| crystal | space group | system | method | computed widest band gap in the vicinity of the Fermi level [eV] | computed energy gap between occupied and unoccupied states [eV] |
|---|---|---|---|---|---|
| ordered Mg0.5Zn0.5Se | R3m | - | DFT-PBE | 1.547 | 1.547 |
| Li2CaGeSO3 | Cm | Ga substituting for Ge, 1 in 4 | DFT-PBEsol | 3.543 | 0.000 |